First-principles data

the gas-phase dissociative electron attachment e⁻ + GaCl2(PH3) → GaCl(PH3) + Cl⁻ by ωB97M-V//ωB97X-D3(BJ) (remark: not checked against measurements) → thermochemical threshold energy at 0 K -1.33 eV
the gas-phase dissociative ionization e⁻ + Ir(C2H4) → Ir⁺ + C2H4 + 2 e⁻ by ωB97M-V//ωB97X-D3(BJ) (remark: not checked against measurements; a ground state's spin is unsure) → thermochemical threshold energy at 0 K 10.76 eV
gas-phase ion-pair formation e⁻ + ZrMe3 → ZrMe2⁺ + CH3⁻ + e⁻ by B2GP-PLYP-D3(BJ)//ωB97X-D3(BJ) (remark: not checked against measurements) → thermochemical threshold energy at 0 K 9.33 eV
loss of H⁻ from GeH2(OH2) on gas-phase electron attachment to leave neutral GeH(OH2) by ωB97M-V//ωB97X-D3(BJ) (remark: not checked against measurements) → thermochemical threshold energy at 0 K 2.22 eV
the gas-phase dissociative electron attachment e⁻ + SiH2 → SiH + H⁻ by B2GP-PLYP-D3(BJ)//ωB97X-D3(BJ) (remark: not checked against measurements) → thermochemical threshold energy at 0 K 2.63 eV
loss of Cl⁻ from NiHCl on gas-phase electron attachment to leave neutral NiH by PBE0-D3(BJ)//ωB97X-D3(BJ) (remark: not checked against measurements) → thermochemical threshold energy at 0 K -0.04 eV
dissociative electron ionisation of an isolated C2HF molecule giving neutral C2F, H⁺ and 2 outgoing electrons, parent molecule: fluoroacetylene by r2SCAN-D4//ωB97X-D3(BJ) → thermochemical threshold energy at 0 K 19.10 eV
gas-phase dissociative electron attachment e⁻ + InCl2(SMe) → InCl2 + SMe⁻ by ωB97M-V//ωB97X-D3(BJ) (remark: not checked against measurements) → thermochemical threshold energy at 0 K 1.00 eV